Calculated properties

Task: estimate the HSE06 result for an O vacancy near the interface of orthorhombic HfO2(100) on amorphous SiO2 (5.7 Å into the orthorhombic HfO2 from interface 2, at a site bonded to 3 Hf) (remark: one site in one model; a metastable level; this method missed its lab check).
Answer: vertical level above valence band of orthorhombic HfO2 (charge 0 to -1) 6.16 eV, relaxation energy after the vertical transition (charge 0 to -1) 0.81 eV, vertical level above valence band of orthorhombic HfO2 (charge -1 to 0) 4.42 eV, relaxation energy after the vertical transition (charge -1 to 0) 0.93 eV and mass-weighted displacement ΔQ between the charge states (0/-1) 3.3 amu^½ Å

Task: estimate the r²SCAN result for S on O's site in α-Al2O3 (space group R-3c) (charge +4, S relaxed off the site, like an interstitial beside a vacancy).
Answer: on-site force constant of S (softest direction) 21.7 eV/Å², on-site force constant of S (intermediate direction) 32.4 eV/Å² and on-site force constant of S (stiffest direction) 33.3 eV/Å²

Task: estimate the PBEsol result for a single In adatom on hydroxylated monoclinic HfO2(-111), with 2.3 terminal OH and 2.3 bridging OH per nm² (unreacted on the surface) (remark: the same calculation in r2SCAN+rVV10 missed its lab check).
Answer: binding energy against the free atom (positive if bound) 1.41 eV

Task: estimate the r²SCAN result for interstitial Co in amorphous La2Hf2O7 (net charge 0, mean of per-cell minimum-energy sites) (remark: a learned potential made the glass).
Answer: Bader charge of Co 0.22 e and net spin moment 1 μB

Task: estimate the r2SCAN+rVV10 on rev-vdW-DF2 geometries result for an ordered monolayer of the alcohol C12H26O (R-OH → RO* + ½ H2, R = dodecyl) on bare RuAl(110) (3.99 molecules per nm², 1 per cell) (remark: this kind of calculation missed its lab check; r2SCAN+rVV10's magnetism here may be an artefact; such changes were mostly too negative).
Answer: change in work function on coating -1.99 eV

Task: estimate the harmonic transition-state theory on rev-vdW-DF2 result for the reaction Ru(CH2CHCHCH2)(PhEt)* → Ru(CH2CHCHCH2)* + PhEt* on Ru(10-15) precovered with 5.9 CO per nm² (1.69 nm² cell, PhEt: ethylbenzene) (remark: this method missed its lab check on clean surfaces' barriers; any barrier to entering the layer is left out; the saddle is mainly another motion than the bond's breaking; may be too fast, as any rise to the separated fragments isn't counted).
Answer: log10 of the reaction probability per collision from the gas (300 °C, if the layer doesn't block it) 0.0

Q: What does r²SCAN give for the Be_{Ga}–Ti_{Ga} center in monoclinic Ga2O3 (q = 0, 4-fold and 6-fold coordinated Ga sites, host Ga–O bond lengths 1.84–1.87 Å and 1.94–2.08 Å, respectively) (remark: such values missed their lab check)?
A: The initial-state O 1s binding-energy shift from the perfect crystal (mean over 2 atoms 3.1 Å from the defect's centre) is 0.15 eV and the initial-state O 1s binding-energy shift from the perfect crystal (one atom 3.8 Å from the defect's centre) is -0.06 eV.

Task: estimate the HSE06 on r2SCAN geometries result for an O atom (of a hydroxyl; neighbours Zn at 2.08 Å (which has 4 O), In at 2.25 Å (5 O), In at 2.39 Å (6 O); H at 1.002 Å; 1.0 Å from the defect) at interstitial H (charge -1; as a hydroxyl; nearest metals In at 2.6 Å, Zn at 2.6 Å, In at 2.6 Å, In at 2.9 Å and Zn at 2.9 Å) in a-In-Zn-O (cation ratio In:Zn = 1:1) (remark: such values missed their lab check; a learned potential made the glass; metals trap two of the electrons, and in HSE06 such forms are almost never as stable as charge +1; includes a lasting rearrangement of the glass).
Answer: quadrupole coupling C_Q of ¹⁷O -4.09 MHz and field-gradient asymmetry η 0.70

Task: estimate the LC-ωPBE-D3(BJ)/SMD//B3LYP-D4 result for Zr–N bond cleavage in ZrF3-NH2 (a cluster model of an oxidized zirconium nitride surface) by HCl in aqueous solution (pathway with the new ligand coordinating to the metal first, 3 additional explicit waters, preformed etchant complex at 1 mol/L) (remark: this method missed its lab check; the metal has fewer neighbors than in many solids, so may react far more easily than its film; the metal may hold too few waters; ωB97M-V's barriers on metals are below measured ones).
Answer: Gibbs energy barrier at 25 °C (largest rise from the reactants or any minimum reached first) 44.7 kJ/mol and log10 of the Eyring rate per bond in s⁻¹ (25 °C, 1 mol/L of preassociated etchant) 5.0

Q: What does rev-vdW-DF2 give for the band of the Hf-C stretch of CH3 bonded to Hf (mixed with the torsion of OH bonded to Si; one mode per cell) at the reacting site after the step O-H* + Hf(MeCp)2Me(OMe) → O-Hf(MeCp)2Me* + MeOH on Q³ α-cristobalite SiO2(101) surface (4.9 SiOH nm⁻²) (cell area 1.6 nm²) (remark: not checked against measurements; the product may have lower forms)?
A: The infrared intensity (per cell, field normal to the surface) is 7.6 km/mol.

Q: What does HSE06 on r2SCAN geometries give for an In atom (bonded to 6 O; 3.41 Å from the defect) at interstitial H (charge -1; as a hydroxyl; nearest metals In at 2.6 Å, In at 2.6 Å, In at 2.7 Å, In at 2.7 Å and In at 3.1 Å) in a-In-Ga-O (cation ratio In:Ga = 3:1) (remark: such values missed their lab check, which had only other elements; a learned potential made the glass; metals trap two of the electrons, and in HSE06 such forms are almost never as stable as charge +1; includes a lasting rearrangement of the glass)?
A: The quadrupole coupling C_Q of ¹¹⁵In is 169 MHz.

Q: What does HSE06 ΔSCF give for an O atom (bonded to 2 Si at 1.60 to 1.62 Å with an angle of 163°; 2.7 Å from the defect's centre; 3.8 Å into the amorphous SiO2 from the interface) at a Si dangling bond (backed by three O) with added CH3 (charge 0; 2.8 Å into the amorphous SiO2 from the interface) in a stack of SiO2/Si(001) (remark: atoms' shifts narrowly missed their lab check; one small model of the interface)?
A: The core-level O 1s binding-energy shift (relative to the mean line inside the amorphous SiO2 without the defect) is -0.36 eV.

Q: What does HSE06 on r2SCAN geometries give for an O atom (bonded to 4 In at 2.09 to 2.25 Å) in a-InGaZnO (In:Ga:Zn = 10:1:1) (pristine, quenched model 5) (remark: such values missed their lab check; a learned potential made the glass)?
A: The quadrupole coupling C_Q of ¹⁷O is -2.24 MHz.

Q: What does HSE06 ΔSCF on r2SCAN+rVV10 geometries give for a Cl atom (bonded to Mo, and to Zr of the surface; one of 2 alike) of intact adsorbed MoOCl4 on hydroxylated monoclinic ZrO2(-111), with 4.5 bridging OH per nm² (coverage 0.75 per nm²) (remark: its lab check passed, but had no case like this; a bond of the surface opens)?
A: The core-level Cl 2p3/2 binding energy (from the vacuum level of the adsorbate-free surface, calibrated to one measured line) is 203.13 eV.

Q: What does LAK on r2SCAN geometries give for an In atom (bonded to 5 O; 3.39 Å from the defect) at interstitial H (charge +1; as a hydroxyl; nearest metals Ga at 2.4 Å, Ga at 2.5 Å, In at 2.7 Å, Ga at 2.9 Å and Ga at 3.0 Å) in a-InGaZnO (In:Ga:Zn = 2:3:1) (remark: such values missed their lab check, which had only other elements; a learned potential made the glass)?
A: The quadrupole coupling C_Q of ¹¹⁵In is -48 MHz.

Task: estimate the HSE06 result for Rh on Ti's site in tetragonal SrTiO3 (space group I4/mcm) (charge 0, spin 1/2, about C1 symmetry, nucleus: O with 1 Ti at 1.95 Å, 1 Rh at 1.96 Å and 3 Sr at 2.68 to 2.76 Å, 1.96 Å from the atom with the most spin, mean of 2 alike) (remark: some of the distortion may be the host's own).
Answer: net p spin on the atom (in its PAW sphere) 0.048 electrons